First-principles data

Crystal  Symmetry  Case  Functional  Remark  Result
HfCu5Al4  P4/mmm  -  HSE06  -  near-Fermi-level density of states (DOS, window half-width ≈ 0.2 eV) 0.296 states/eV per atom
Ga2Al2N3P  P3m1  -  AM05  -  near-Fermi-level density of states (DOS, window half-width ≈ 0.2 eV) 0.088 states/eV per atom
Ag3Sb  Pmmn  +1.5% biaxial strain in the (010) plane  GGA-PBEsol  -  near-Fermi-level density of states (DOS, window half-width ≈ 0.2 eV) 0.228 states/eV per atom; strain energy 3.264 meV per atom; average in-plane stress (tensile positive) 1.888 GPa
TaWIr6  P-6m2  -  GGA-PBEsol  -  near-Fermi-level density of states (DOS, window half-width ≈ 0.2 eV) 0.425 states/eV per atom; VRH shear modulus G 215.2 GPa; Young's modulus (Voigt–Reuss–Hill average) 541.2 GPa; C11 668.8 GPa; C12 212.1 GPa; C13 215.6 GPa
Ta4Nb3V  P4/mmm  -  r²SCAN  -  near-Fermi-level density of states (DOS, window half-width ≈ 0.2 eV) 1.437 states/eV per atom
LaPd2Al3  P6/mmm  -  LDA  -  near-Fermi-level density of states (DOS, window half-width ≈ 0.2 eV) 0.469 states/eV per atom
RbAgZnO2  I4mm  -  LDA  -  near-Fermi-level density of states (DOS, window half-width ≈ 0.2 eV) 0.094 states/eV per atom
ordered Ta0.4Nb0.6N  P-6m2  -  LDA  -  near-Fermi-level density of states (DOS, window half-width ≈ 0.2 eV) 0.095 states/eV per atom
Ni4AuCuSn2  Amm2  -  SOGGA  -  near-Fermi-level density of states (DOS, window half-width ≈ 0.2 eV) 0.591 states/eV per atom
MoCo3  I4/mmm  with the lattice vectors of MoPt3  LDA+SOC  -  near-Fermi-level density of states (DOS, window half-width ≈ 0.2 eV) 1.500 states/eV per atom; maximum local spin moment 1.204 μB; largest single-atom μ_orb (magnitude) 0.084 μB
ordered Sr0.5Ca0.5IrSi  P4mm  -  HSE12s+SOC  -  near-Fermi-level density of states (DOS, window half-width ≈ 0.2 eV) 0.422 states/eV per atom
Sr4Ag  Pm-3m  -  GGA-PBEsol  doubtful  near-Fermi-level density of states (DOS, window half-width ≈ 0.2 eV) 0.978 states/eV per atom
HfZn  P4/mmm  on the lattice of TiZn  r²SCAN  -  near-Fermi-level density of states (DOS, window half-width ≈ 0.2 eV) 0.624 states/eV per atom; mean Fermi velocity ⟨v_F⟩ 5.382 10⁵ m/s; direction-averaged Drude plasma frequency 6.168 eV; unscreened plasma energy in the basal plane 6.646 eV; free-carrier plasma energy in the c direction 5.079 eV; ⟨ρλ⟩ (orientational average) 8.237 10⁻¹⁶ Ω m²
LaYBi2  R-3m  -1% biaxial strain in the (10-10) plane  mBEEF  -  near-Fermi-level density of states (DOS, window half-width ≈ 0.2 eV) 0.128 states/eV per atom
BaZrAg  P4/nmm  -  BLYP  doubtful: it relaxed to a cell whose proportions differ from the given one's by over 8%  near-Fermi-level density of states (DOS, window half-width ≈ 0.2 eV) 1.516 states/eV per atom
RbIn4  I4/mmm  -  HSE06  -  near-Fermi-level density of states (DOS, window half-width ≈ 0.2 eV) 0.308 states/eV per atom